Calculated properties

* Ca₄IrO₆ [R3̄c], molybdenum atom occupying an iridium lattice site (Mo_Ir), 1 in 4: PBEsol ΔE_sub -4.1 eV